DFT results

r²SCAN+rVV10 run on α-cristobalite SiO2(101), θ(F) = 4.9 nm⁻², ligand transfer F* + Ga(NMe2)3 → NMe2* + GaF(NMe2)2, which hands NMe2 to a top Si atom (originally bonded to 3 O and 1 F), 1.63 nm² supercell finished: change in zero-point energy from the adsorbed state to the transition state = -0.03 eV, zero-point vibrational energy correction to the TS energy, with separated reactants as the zero of energy = 0.03 eV, zero-point correction to the adsorption energy before reaction = 0.06 eV, ZPE(separated products) − ZPE(separated reactants) = 0.02 eV
r²SCAN+rVV10 run on β-ZrF4(-111), ligand transfer F* + Al(CH3)3 → CH3* + AlF(CH3)2, which hands CH3 to a top Zr atom (originally bonded to 6 F), 1.80 nm² cell finished: change in zero-point energy from the adsorbed state to the transition state = 0.00 eV, zero-point vibrational energy correction to the TS energy, with separated reactants as the zero of energy = 0.05 eV, zero-point correction to the adsorption energy before reaction = 0.11 eV, ZPE(separated products) − ZPE(separated reactants) = -0.02 eV
r²SCAN+rVV10 run on clean InP(110), reaction SiH4(g) → SiH3* + H* (dissociative adsorption; SiH3 goes to the P atom and H to the In atom) at two top atoms that face each other across a trough (bare In and bare P), 1.47 nm² cell finished: ΔZPE‡ relative to the adsorbed pre-reaction complex = -0.02 eV, ZPE(TS) − ZPE(separated reactants) = 0.01 eV, zero-point energy correction to the adsorption energy before reaction = 0.03 eV, zero-point energy correction to ΔE_rxn (separated reactants → product) = 0.01 eV
r²SCAN+rVV10 run on otherwise pristine AlN(10-10) surface, reaction B(C2H5)3(g) + NH2* → NH(B(C2H5)2)* + C2H6(g) (exchange with a surface group; the two bonds swap partners) at a surface Al atom, an adjacent N capped with H, A_cell = 1.23 nm² finished: ΔZPE‡ relative to the adsorbed pre-reaction complex = -0.16 eV, ZPE(TS) − ZPE(separated reactants) = -0.05 eV, zero-point energy correction to the adsorption energy before reaction = 0.11 eV, ΔE_ZPE of reaction, separated products minus separated reactants = 0.03 eV
r²SCAN+rVV10 run on bare α-Al2O3(0001), reaction SiH2(NEt2)2 → SiH2(NEt2)* + NEt2* (dissociative adsorption), cell area 1.37 nm² (remark: the saddle may be that of another motion) finished: ΔZPE‡ relative to the adsorbed pre-reaction complex = -0.04 eV, ZPE(TS) − ZPE(separated reactants) = -0.01 eV
r²SCAN+rVV10 run on TiN(100) clean surface, reaction MeOH → OMe* + H* (dissociative adsorption), 1.16 nm² supercell (remark: its electronic state is in doubt) finished: ΔE_ZPE of the intrinsic activation barrier (adsorbed state → TS) = -0.16 eV, ZPE correction to the apparent activation barrier, measured from the separated reactants = -0.10 eV, zero-point energy correction to the adsorption energy before reaction = 0.06 eV, zero-point vibrational energy (ZPVE) correction to the reaction energy of the product relative to the separated reactants = -0.01 eV
r²SCAN+rVV10 run on Si(100)-(2×1) slab, one OH plus one H per dimer, every OH on the same row side, etch step (*Si)2(*SiH)Si(OH) + HBr(g) → (*Si)2SiBr(OH) + *SiH2 (HBr breaking the Si-Si dimer bond), 1.18 nm² supercell (remark: the surface is metastable, as it has a lower form) finished: change in zero-point energy from the adsorbed state to the transition state = -0.06 eV, zero-point vibrational energy correction to the TS energy, with separated reactants as the zero of energy = -0.01 eV, zero-point vibrational energy correction to the reaction energy, separated reactants to product = 0.08 eV
r²SCAN+rVV10 run on hydroxylated wurtzite ZnO(10-10), with 3.0 terminal OH, 3.0 bridging OH and 3.0 H2O per nm², reaction O-H* + AlMe3 → O-AlMe2* + CH4 (first ligand exchange), 1.34 nm² cell finished: ΔE_ZPE of the intrinsic activation barrier (adsorbed state → TS) = -0.10 eV, ZPE correction to the apparent activation barrier, measured from the separated reactants = -0.03 eV, zero-point energy correction to the adsorption energy before reaction = 0.07 eV, ZPE contribution to the overall reaction energy, with reactants and products both at infinite separation = 0.03 eV
r²SCAN+rVV10 run on Ge(100)-(2×1), with one H on each dimer atom, etch step (*Ge)2(*GeH)GeH + H2O(g) + H2O(g) → (*Ge)2GeH(OH) + *GeH2 + H2O(g) (H2O breaking the Ge-Ge dimer bond, with a second H2O as the proton's relay), 1.28 nm² cell finished: vibrational zero-point correction to ΔE‡ with respect to the pre-reaction adsorption complex = 0.03 eV, zero-point contribution to the pre-reaction co-adsorption energy of the two molecules = 0.12 eV
r²SCAN+rVV10 run on bare 4H-SiC(11-20), etch step CH2F2(g) → CH2 (on 1 Si) + 2 F (each on 1 Si) (CH2F2 breaking its C-F bond), 1.07 nm² cell (remark: its electronic state is in doubt) finished: change in zero-point energy from the adsorbed state to the transition state = -0.10 eV, zero-point vibrational energy correction to the TS energy, with separated reactants as the zero of energy = -0.08 eV, zero-point vibrational energy correction to the reaction energy, separated reactants to product = -0.12 eV
r²SCAN+rVV10 run on β2(2×4) reconstruction of otherwise bare GaAs(001), reaction AsH2C(CH3)3(g) + Cl* → AsHC(CH3)3* + HCl(g) (exchange with a surface group; the molecule's H atom bonds to the surface group's Cl atom, and the rest of the molecule stays on the surface) at a surface Ga atom at the trench's edge, H adsorbed on a neighbouring As atom, 2.55 nm² slab cell finished: ΔE_ZPE of the intrinsic activation barrier (adsorbed state → TS) = -0.12 eV, ZPE correction to the apparent activation barrier, measured from the separated reactants = -0.10 eV, zero-point energy correction to the adsorption energy before reaction = 0.01 eV, ZPE contribution to the overall reaction energy, with reactants and products both at infinite separation = -0.06 eV
r²SCAN+rVV10 run on diamond(111) slab whose top C atoms each bear a single H, reaction C-H* + ZnEt2 → C-ZnEt* + C2H6 (ligand exchange on a hydrogen-ended surface), 0.88 nm² supercell finished: ΔE_ZPE of the intrinsic activation barrier (adsorbed state → TS) = -0.14 eV, ZPE correction to the apparent activation barrier, measured from the separated reactants = -0.12 eV, zero-point energy correction to the adsorption energy before reaction = 0.02 eV, ZPE contribution to the overall reaction energy, with reactants and products both at infinite separation = -0.02 eV
r²SCAN+rVV10 run on uncovered Al(111) surface, reaction BH3 → BH2* + H* (dissociative adsorption), 1.10 nm² supercell finished: ΔE_ZPE of the intrinsic activation barrier (adsorbed state → TS) = -0.15 eV, ZPE correction to the apparent activation barrier, measured from the separated reactants = -0.08 eV, zero-point energy correction to the adsorption energy before reaction = 0.07 eV, zero-point vibrational energy (ZPVE) correction to the reaction energy of the product relative to the separated reactants = -0.05 eV
r²SCAN+rVV10 run on Ru(10-10) with 1.1 Cl/nm² on the terrace, etch step *RuCl3 + *Cl → RuCl4(g) (the Ru is an adatom, and takes Cl from the terrace), 0.92 nm² supercell (remark: r2SCAN+rVV10's magnetism here may be an artefact) finished: change in zero-point energy from initial state to transition state = -0.01 eV
r²SCAN+rVV10 run on AlF3/α-AlF3(01-12) with one AlF3 unit added, ligand transfer F* + Zn(CH3)2 → CH3* + ZnF(CH3), which hands CH3 to the added Al atom (originally bonded to 5 F), 1.92 nm² supercell finished: change in zero-point energy from the adsorbed state to the transition state = -0.03 eV, zero-point vibrational energy correction to the TS energy, with separated reactants as the zero of energy = 0.03 eV, zero-point correction to the adsorption energy before reaction = 0.06 eV, ZPE(separated products) − ZPE(separated reactants) = 0.00 eV
r²SCAN+rVV10 run on zinc-blende-structure ZnS(110), clean, etch step *ZnF + HF(g) → *ZnF-F + H (on 1 S) (HF splitting its H-F bond; once the site has reacted with 1 HF), 1.22 nm² supercell (remark: the saddle covers only a later part of the step) finished: change in zero-point energy from the adsorbed state to the transition state = 0.00 eV, zero-point vibrational energy correction to the TS energy, with separated reactants as the zero of energy = 0.05 eV